Within HSE, tetragonal Al8 Cu1 (100) in I4/mmm, tetragonal (8.4 Å film) is found to have a calculated band gap of 0.0 eV.
A neutral O vacancy in IrO2 in P42/mnm (24-atom cell, Ir-rich) was studied in GGA-PBEsol, where its formation energy equals 2.3 eV.
The (100) surface of B5N4P in I-4 (6.0 Å film) was studied in DFT-LDA, where its IP equals 5.5 eV.
tetragonal As1 La2 Se1 (001) in I4$_1$/amd, tetragonal (6.1 Å film) was studied in rev-vdW-DF2, where its density of states within about 0.2 eV of the Fermi energy equals 0.410 states/eV per atom.
cubic Ag1 Ga1 La1 Sc1 (110) in F$\bar{4}$3m, cubic (7.6 Å film) was studied in r²SCAN, where its E$_{surf}$ equals 1.0 J/m2.
orthorhombic B1 Cs1 F4 (010) in Pnma, orthorhombic (8.7 Å film) was studied in GGA-PBEsol, where its calculated smallest direct gap equals 7.101 eV.
orthorhombic Ni1 P1 Sc1 (001) in Pnma, orthorhombic (7.0 Å film) was studied in HSE, where its calculated band gap equals 0.0 eV.
Within HSE, the point defect Bi$_{Se}$ (4-fold site) in orthorhombic Ca1 Se4 Y2 in Imma, orthorhombic (1 in 32) is found to have a calculated widest DOS gap near the Fermi level E$_F$ of 0.956 eV, a calculated E$_{LUMO}$ − E$_{HOMO}$ of 0.956 eV, a M$_{tot}$ per cell of 1 Bohr magnetons and a maximum local spin moment of 0.339 Bohr magnetons.
Within GGA-PBEsol, EuMgBi2 in Fmmm is found to have a density of states within about 0.4 eV of the Fermi energy of 1.828 states/eV per atom, a spin polarization around the Fermi energy of 90.89 % and a maximum local spin moment of 6.823 Bohr magnetons.
tetragonal Ag4 Al1 (110) in I4/m, tetragonal (13.5 Å film) was studied in DFT-LDA (remark: doubtful: it includes the strain energy of another functional's geometry), where its E$_{surf}$ equals 1.4 J/m2.
A neutral Y vacancy in YPd5Ga in P4/mmm (28-atom cell) was studied in optPBE-vdW, where its density of states within about 0.4 eV of the Fermi energy equals 0.642 states/eV per atom.
monoclinic Si16 Tl2 W9 in C2, monoclinic (middle pair) was studied in HSE (remark: doubtful: it includes the strain energy of another functional's geometry), where its defect–defect interaction energy (negative if attractive) equals -0.487 eV.
Within GGA-PBEsol, the point defect S$_{O}$ in cubic Cu3 O12 Ru4 in Im$\bar{3}$, cubic (1 in 24) is found to have a density of states within about 0.4 eV of the Fermi energy of 0.711 states/eV per atom.
tetragonal Al1 In4 P4 Sb1 (100) in I$\bar{4}$m2, tetragonal (4.2 Å film) was studied in GGA-PBEsol, where its electron affinity equals 3.7 eV.
Within vdW-DF-cx, the point defect In$_{Si}$ in orthorhombic Ba$_2$SiO$_4$ in Pnma, orthorhombic (1 in 4) is found to have a calculated widest DOS gap near the Fermi level E$_F$ of 2.618 eV and a calculated E$_{LUMO}$ − E$_{HOMO}$ of 0.078 eV.
S substituting for O (2-fold site) in Ni2V2O7 in C2/m (1 in 21) was studied in B3LYP, where its calculated widest DOS gap near the Fermi level E$_F$ equals 2.642 eV, its calculated E$_{LUMO}$ − E$_{HOMO}$ equals 2.642 eV, its M$_{tot}$ per cell equals 12 Bohr magnetons and its maximum local spin moment equals 1.736 Bohr magnetons.
Within DFT-LDA, triclinic Ag1 O3 P1 S1 Zn1 in P1, triclinic is found to have a calculated band gap of 1.6 eV.
Within GAM, a neutral Ag vacancy (site 3 of 5) in PdAu3Ag5Sn3 in P3m1 (48-atom cell) is found to have a density of states within about 0.4 eV of the Fermi energy of 0.340 states/eV per atom.
Within r²SCAN, tetragonal ordered Ta$_{0.2}$Nb$_{0.8}$Mo in P4/mmm, tetragonal is found to have a cell volume per atom of 17 Å^3/atom.
Sn substituting for In (7-fold site) in Au5In3 in Cmcm (1 in 12) was studied in GGA-PBEsol, where its density of states within about 0.4 eV of the Fermi energy equals 0.325 states/eV per atom.
The (10-11) surface of Y2Pd4Sn in R-3m (3.9 Å film) was studied in r²SCAN, where its nearest-neighbor distance averaged over all atoms equals 2.691 angstrom, its film thickness measured between the outermost atomic centers equals 3.335 angstrom and its minimum distance between any two atoms equals 2.665 angstrom.
Within HSEsol, monoclinic Ag3 Al1 (001) in C2/c, monoclinic (4.7 Å film) is found to have a density of states within about 0.2 eV of the Fermi energy of 0.352 states/eV per atom.
Within HSE, tetragonal Ga3 Ge1 Pd4 Y2 in P$\bar{4}$m2, tetragonal is found to have a density of states within about 0.4 eV of the Fermi energy of 0.390 states/eV per atom.
Within DFT-LDA, the neutral point defect W$_{i}$ in rhombohedral C3 Ta3 W1 in R3m, rhombohedral (28-atom cell) is found to have a density of states within about 0.4 eV of the Fermi energy of 0.393 states/eV per atom.
Within HSE, orthorhombic Au1 Mg2 Sr1 (110) in Cmcm, orthorhombic (4.1 Å film) is found to have a density of states within about 0.2 eV of the Fermi energy of 0.466 states/eV per atom.
orthorhombic CuGeO$_3$ was studied in PBEsol+DMFT, where its largest screened d-shell local moment in the paramagnetic phase equals 0.865 Bohr magnetons and its maximum instantaneous local moment of a d shell equals 0.942 Bohr magnetons.
Within r²SCAN, a neutral Cr vacancy in Ti2CrRh in P4/mmm (32-atom cell) is found to have a density of states within about 0.4 eV of the Fermi energy of 0.875 states/eV per atom.
Within r²SCAN, the (110) surface of AgAt in F-43m (9.4 Å film) is found to have a nearest-neighbor distance averaged over all atoms of 2.879 angstrom, a film thickness measured between the outermost atomic centers of 7.505 angstrom and a minimum distance between any two atoms of 2.871 angstrom.
Within DFT-LDA, the neutral point defect V$_{In}$ (site 3 of 7) in triclinic As7 Ga1 In7 P1 in P1, triclinic (32-atom cell, from the pure elements) (remark: doubtful: it includes the strain energy of another functional's geometry) is found to have a formation energy of 3.4 eV.
Within r²SCAN, the point defect Mn$_{Ni}$ in rhombohedral Ni2 Ti2 Zn3 in R$\bar{3}$m, rhombohedral (1 in 8) is found to have an energy of substitution of 1.6 eV.
The (100) surface of Zr6MoAg in C2/m (9.3 Å film) was studied in DFT-LDA, where its work function φ equals 4.2 eV.
The (11-20) surface of CsScCdBr6 in P312 (10.5 Å film) was studied in r²SCAN (remark: doubtful: it includes the strain energy of another functional's geometry), where its E$_{surf}$ equals 0.2 J/m2.